Simulation summary

At the DD-r²SCAN level, the point defect Auᵢ in alpha-quartz SiO₂ (space group P3₂21, No. 154) (spin state with total moment 1 μB for defect charge 0 and 0 μB for defect charge -1, metastable form of the defect at charge 0) (remark: one charge is never the lowest (negative U); such values missed their lab check) shows a Franck–Condon relaxation energy in charge state 0 after a vertical transition from charge state -1 of 1.03 eV, a Huang–Rhys factor S for relaxation in charge state 0 from the geometry of charge state -1 of 31, an effective phonon frequency ħΩ for charge state 0 in the 0/-1 configuration coordinate diagram of 25 meV, a Franck–Condon relaxation energy in charge state -1 after a vertical transition from charge state 0 of 1.10 eV, a Huang–Rhys factor S for relaxation in charge state -1 from the geometry of charge state 0 of 33 and an effective phonon frequency ħΩ for charge state -1 in the 0/-1 configuration coordinate diagram of 26 meV.
According to r2SCAN, Os on Hf's site in monoclinic HfO2 (space group P21/c) (net spin 3 μB at charge +1 and 2 μB at charge 0) (remark: such values missed their lab check) has a Franck–Condon relaxation energy in charge state +1 after a vertical transition from charge state 0 of 0.75 eV, a Huang–Rhys factor S for relaxation in charge state +1 from the geometry of charge state 0 of 15, an effective phonon frequency ħΩ for charge state +1 in the +1/0 configuration coordinate diagram of 41 meV, a Franck–Condon relaxation energy in charge state 0 after a vertical transition from charge state +1 of 0.77 eV, a Huang–Rhys factor S for relaxation in charge state 0 from the geometry of charge state +1 of 15 and an effective phonon frequency ħΩ for charge state 0 in the +1/0 configuration coordinate diagram of 41 meV.
At the DD-r²SCAN level, the point defect Gaᵢ in hexagonal GaN (M_tot = 0 μ_B at q = +3, M_tot = 1 μ_B at q = +2) (remark: from an extrapolated curve; such values missed their lab check) shows a Franck–Condon relaxation energy in charge state +2 after a vertical transition from charge state +3 of 0.90 eV and a Huang–Rhys factor S for relaxation in charge state +2 from the geometry of charge state +3 of 28.
According to DD-r²SCAN, Te on O's site in beta-Ga2O3 (space group C2/m) (on the O site with 3 Ga neighbours at a mean 1.91 Å, net spin 1 μB at charge +1 and 0 μB at charge 0) (remark: one charge is never the lowest (negative U); such values missed their lab check) has a Franck–Condon relaxation energy in charge state +1 after a vertical transition from charge state 0 of 1.01 eV, a Huang–Rhys factor S for relaxation in charge state +1 from the geometry of charge state 0 of 39, an effective phonon frequency ħΩ for charge state +1 in the +1/0 configuration coordinate diagram of 20 meV, a Franck–Condon relaxation energy in charge state 0 after a vertical transition from charge state +1 of 1.11 eV, a Huang–Rhys factor S for relaxation in charge state 0 from the geometry of charge state +1 of 40 and an effective phonon frequency ħΩ for charge state 0 in the +1/0 configuration coordinate diagram of 22 meV.